Bi on Ta's site in amorphous TaN (mean over sites) was studied in PBEsol on r2SCAN geometries (remark: not checked against measurements; a learned potential made the glass; some hops differ from the host atom's; only 1 site gave a value; sites were chosen for an easy hop of the host's atom), where its impurity–vacancy binding energy with a neighboring V_Ta (positive values mean attraction) equals 0.80 eV.

Zn substituted at the Ta position in non-crystalline Ta₄N₅ (mean over sites) was studied in RPBE on r2SCAN geometries (remark: not checked against measurements; a learned potential made the glass; only 1 site gave a value; sites were chosen for an easy hop of the host's atom), where its impurity–vacancy binding energy with a neighboring V_Ta (positive values mean attraction) equals -0.43 eV.

Hf substituted at the Ta position in non-crystalline Ir₄₅Ta₅₅ (mean over sites) was studied in RPBE on r2SCAN geometries (remark: not checked against measurements; a learned potential made the glass; only 1 site gave a value; sites were chosen for an easy hop of the host's atom), where its impurity–vacancy binding energy with a neighboring V_Ta (positive values mean attraction) equals 0.66 eV and its ΔE‡ for the hop into a neighboring Ta vacancy equals 0.10 eV.